Simulation summary

1. Ca2NbN3 (C2/c), holes: r2SCAN with spin–orbit coupling thermopower S with 1e+18 carriers/cm³ at 600 K 552 μV/K, thermopower S with 1e+19 carriers/cm³ at 600 K 356 μV/K, thermopower S with 1e+20 carriers/cm³ at 600 K 173 μV/K, thermopower S with 1e+21 carriers/cm³ at 600 K 55 μV/K